- CaGa2P2 in P63/mmc, no. 194: HSE06 theoretical minimum direct band gap 1.55 eV, theoretical band gap with SOC 0.80 eV, ρ_calc 3.80 g cm⁻³, formation energy with respect to competing phases -32 meV atom⁻¹ [experiment: density = 3.853 g/cm³ (hexagonal, single crystal, 200 K, X-ray density)]
- 2H delafossite copper gallium oxide: DD-r2SCANH with spin-orbit coupling theoretical VBM–CBM gap 2.84 eV [experiment: CuGaO2 (delafossite): optical gap = 3.6 eV (direct absorption edge)]